Computed values

## α-Al2O3 in R-3c, F on O's site next to a vacancy of Al, charge 0, spin 1, about C1 symmetry, nucleus: Al with 6 O at 1.84 to 2.00 Å, 1.87 Å from the atom with the most spin
HSE06 results
remark: the isotropic part lacks core polarization
principal ²⁷Al hyperfine value (smallest in size): -8.87 MHz
principal ²⁷Al hyperfine value (middle in size): -10.3 MHz
principal ²⁷Al hyperfine value (largest in size): -10.9 MHz

## wurtzite AlN, Al_N, charge -1, spin 1/2, about Cs symmetry, nucleus: Al with 3 N at 1.89 to 1.90 Å and 1 Al at 2.25 Å, 2.25 Å from the atom with the most spin
HSE06 results
remark: the isotropic part lacks core polarization
principal ²⁷Al hyperfine value (smallest in size): -24.1 MHz
principal ²⁷Al hyperfine value (middle in size): -25.4 MHz
principal ²⁷Al hyperfine value (largest in size): -27.9 MHz